At the harmonic transition-state theory on RPBE//rev-vdW-DF2 level, CH$_{3}$* dissociation to CH$_{2}$* and H* on the Ir(111) surface at a precoverage of 7.8 CH$_{3}$ nm⁻² (surface cell area 1.03 nm²) (remark: the layer rearranges into a higher form than its reference, and a lower one may exist; an adsorbed state may be short-lived) shows a log10 of the reverse rate coefficient in s⁻¹ per surface site at 300 °C, for unit coverages of the reacting species of 11.1. At the scalar-relativistic LDA level, the Y + Cd system (two neutral atoms in free space) (pair energy minus the sum of the isolated-atom energies, lowest state found) (remark: not checked against measurements) shows an interaction energy ΔE$_{int}$ at 0.7 Å of 931.3 eV, an interaction energy ΔE$_{int}$ at 0.8 Å of 557.1 eV, an interaction energy ΔE$_{int}$ at 0.9 Å of 337.5 eV, an interaction energy ΔE$_{int}$ at 1 Å of 211.2 eV, an interaction energy ΔE$_{int}$ at 1.1 Å of 136.4 eV and an interaction energy ΔE$_{int}$ at 1.2 Å of 90.19 eV. According to r²SCAN ΔSCF on r²SCAN+rVV10 geometries, a Si atom (bonded to 3 H and N, and to N of the surface) of intact adsorbed trisilylamine on bare TiN(100) surface (coverage 0.86 × 10¹⁴ cm⁻²) (remark: not checked against measurements; at best metastable, as a reacted form is lower) has a ΔE$_{B}$(Si 2p3/2) relative to Si bound to 3 H and N in gaseous SiH$_{3}$(NSi$_{2}$H$_{6}$), after adding the work function Φ of the adsorbate-free surface of -2.60 eV, an initial-state part of the Si 2p3/2 shift (relative to Si bonded to 3 H and N in gaseous SiH3(NSi2H6), after adding the adsorbate-free surface's work function) of 0.12 eV and a final-state (screening) part of the Si 2p3/2 shift (relative to Si bonded to 3 H and N in gaseous SiH3(NSi2H6), after adding the adsorbate-free surface's work function) of -2.72 eV. At the RPBE on rescaled rev-vdW-DF2 geometries level, Cu in place of one Ni atom 5.0 Å below the Ni/Si-terminated NiSi(010) surface (axes b < a < c) (remark: the same calculation in rev-vdW-DF2 missed its lab check on pure metals) shows an E$_{sub}$ (Cu from Cu(s), Ni to FM Ni(s)) of 1.26 eV. According to r²SCAN+rVV10, a (0001) slab in vacuum with 5 cation layers cleaved from bulk wurtzite ZnO (space group P6_3mc) (bare, faces named by its polarization as cut) (remark: not checked against measurements; the film left that phase as it relaxed, and what it became depends on the search) has an effective coordination number (ECN) in cation layer 1, counting from the positively polarised face of 3.1, an effective coordination number (ECN) in cation layer 2, counting from the positively polarised face of 3.1, an effective coordination number (ECN) in cation layer 3, counting from the positively polarised face of 3.2, an effective coordination number (ECN) in cation layer 4, counting from the positively polarised face of 3.1 and an effective coordination number (ECN) in cation layer 5, counting from the positively polarised face of 3.1. At the hybrid DFT (HSE06) level, the complex formed by H at an interstitial site and H at an interstitial site (H$_{i}$–H$_{i}$) in 4H-silicon carbide (P6$_{3}$mc, #186) (ground-state structure at each charge state q) (remark: the pair may not be bound; not checked against measurements) shows a defect level E(+2/0) − E$_{v}$, hydrostatic strain with ΔV/V₀ = -1.5% of 0.766 eV, a defect level E(+2/0) − E$_{v}$, hydrostatic strain with ΔV/V₀ = +1.5% of 0.806 eV, a CTL (+2/0) referenced to the valence band edge, -2% in-plane biaxial strain on (001) of 0.657 eV, a CTL (+2/0) referenced to the valence band edge, +2% in-plane biaxial strain on (001) of 0.730 eV, a thermodynamic transition level (+2/0) relative to the valence band maximum, uniaxial stress along [100] giving -1% strain, energetically preferred orientation of 0.710 eV and a thermodynamic transition level (+2/0) relative to the valence band maximum, uniaxial stress along [100] giving +1% strain, energetically preferred orientation of 0.761 eV. At the harmonic transition-state theory on RPBE//rev-vdW-DF2 level, *NH$_{3}$ → *NH$_{2}$ + *H on theta-CuAl$_{2}$(001) (Al-terminated) shows a log10 of the forward rate constant in s⁻¹ at 200 °C of 4.3, a log10 of the forward rate constant in s⁻¹ at 300 °C of 5.8, a log10 of the forward rate constant in s⁻¹ at 400 °C of 6.8, a log10 of the reverse rate coefficient in s⁻¹ per surface site at 300 °C, for unit coverages of the reacting species of 2.7 and a log10 of the reactive sticking probability at 300 °C of -5.3. According to hybrid DFT (HSE06), extra O atom at an interstitial site near the amorphous HfO$_{2}$/amorphous InGaZnO$_{4}$ interface (1.4 Å deep in the amorphous InGaZnO$_{4}$ measured from interface #1, number of bonds: 1 to O for charge +2 e, 1 to Ga and 3 to Zn for charge -2 e) (remark: one site in one model; a metastable level; the glass itself may hold the carrier; includes a wider rearrangement of the stack; the defect moves or rebonds away from this site; this method missed its lab check; includes rebonding) has a configuration coordinate displacement ΔQ for the 0/-1 transition of 7.1 amu^½ Å. According to r²SCAN with HSE06 band edges, a Fe substitutional on Ti (FeTi) in tetragonal barium titanate (P4mm, #99) (remark: the perfect host is probably unstable at 0 K; less sure for a partly filled d or f shell; a charge may not be stable; the host's gap is unsure; this method missed its lab check) has an E(+/0) - E$_{VBM}$ of 1.13 eV, an E$_{CBM}$ - E(+/0) of 2.17 eV, an E(0/−) - E$_{VBM}$ of 1.16 eV and an E$_{CBM}$ - E(0/−) of 2.15 eV. According to ωB97M-V/SMD//B3LYP-D4 with 12 explicit outer waters, the aqueous equilibrium [TaO(OH)3(H2O)2] + H3PO4 ⇌ [Ta(HPO4)(OH)3(H2O)2] + H2O (ligand, in any protonation state: phosphate) (remark: not checked against measurements, and ωB97M-V/SMD's mean absolute error on binding constants is 1.8 log units) has a log K at 25 °C of 5.8 and a standard Gibbs free energy of reaction at 25 °C of -33.1 kJ/mol. According to scalar-relativistic PBE0, the Sc + Ba system (two neutral atoms in free space) (pair energy minus the sum of the isolated-atom energies, lowest state found) (remark: not checked against measurements) has an interaction energy ΔE$_{int}$ at 1.2 Å of 83.30 eV, an interaction energy ΔE$_{int}$ at 1.3 Å of 57.47 eV, an interaction energy ΔE$_{int}$ at 1.4 Å of 40.22 eV, an interaction energy ΔE$_{int}$ at 1.5 Å of 27.95 eV, an interaction energy ΔE$_{int}$ at 1.6 Å of 19.28 eV and an interaction energy ΔE$_{int}$ at 1.8 Å of 8.951 eV. According to DD-PBE0 on HSE06 geometries, Au at an interstitial site (Au$_{i}$) in beta-silicon nitride (defect charge 0, electron spin 1/2, local symmetry ~C3h) has a N↑ − N↓ summed over all Au atoms of 0.44 electrons, a N↑ − N↓ summed over all N atoms of 0.49 electrons and a N↑ − N↓ summed over all Si atoms of 0.07 electrons.